| Formula | Space group | System | Method | Remark | Result |
|---|---|---|---|---|---|
| zinc-blende ZnS | F-43m | defect pair of a sulfur monovacancy and the hydrogen interstitial, charge -1, atom: S with 4 Zn at 2.31 to 2.69 Å, 3.6 Å from the defect | PBEsol ΔSCF on r²SCAN geometries | such values missed their lab check, which had only other elements | core-level S 2p binding-energy shift (relative to the perfect crystal) -0.56 eV |
| amorphous HfO2 on monolayer MoS2 | - | S atom (bonded to 3 Mo at 2.39 to 2.40 Å; 2.9 Å from the defect's centre; 1.5 Å into the monolayer MoS2 from the interface) at an O vacancy (charge +2; 1.1 Å into the amorphous HfO2 from the interface) in a stack | r²SCAN ΔSCF on HSE06+D3(BJ) geometries | atoms' shifts narrowly missed their lab check; one small model of the interface; the defect has rebonded away from its first site | core-level S 2p binding-energy shift (relative to the same atom without the defect) 0.29 eV |